Calculations on AuCl6CsSi2 (space group Pa-3) (window: 120 400) with r2SCAN meta-GGA yield a strongest Raman line between 120 and 400 cm⁻¹ of 287 cm⁻¹, a scattering efficiency of the strongest Raman line between 120 and 400 cm⁻¹ of 238.4 10⁻⁹ per cm and steradian, a scattering efficiency of all the Raman lines between 120 and 400 cm⁻¹, longitudinal ones aside of 372.8 10⁻⁹ per cm and steradian, a share of the strongest Raman line between 120 and 400 cm⁻¹ in the spectrum's area of 30 % and a highest vibration at Γ, without the longitudinal shift of 532 cm⁻¹.